DFT results

Task: estimate the HSE06 result for KRhSe2(11-20) (R3m) (3.8-Å-thick slab).
Answer: work function 3.81 eV

Task: estimate the r²SCAN result for the (001) surface of LaPdGe2 (Cmcm) (4.4 Å film).
Answer: work function 3.99 eV

Q: What does HSE06 give for Ag2CuSbSe4(100) (I-42m) (14.3-Å-thick slab)?
A: The work function is 5.23 eV.

Task: estimate the HSE06 result for the (110) surface of La2BiTe (I41/amd) (9.2 Å film).
Answer: work function 3.07 eV